Compound & Space group & Theory & Enthalpy of formation [eV atom⁻¹] \\
\hline
Cu1 Lu1 Pb1 Se3 & Cmcm, #63 & HSE & -1.13 \\
NbWCl6F2 & Imm2 & r²SCAN+rVV10 & -1.67 \\
B1 Si1 Y1 & Imma, #74 & r²SCAN & -0.59 \\
Hf1 Pb1 Se3 & Cmcm, #63 & r²SCAN & -1.15 \\
Ba1 P1 Sn1 & P4/nmm, #129 & optB86b-vdW & -0.80 \\
chalcopyrite BeSnAs2 & I-42d, #122 & r²SCAN & -0.25 \\
Cu8 Sn1 & I4/mmm, #139 & r²SCAN & 0.04 \\
TaAu2 & P6/mmm & r²SCAN & -0.06 \\
MgRh2Tl & Fm-3m & r²SCAN & -0.29 \\
Ca11 O18 S1 Si4 & I4/mmm, #139 & r²SCAN & -3.24 \\
H1 I6 Zr2 & Amm2, #38 & optB86b-vdW & -0.83 \\
TlCoTe2 & P-3m1 & r²SCAN+rVV10 & -0.18 \\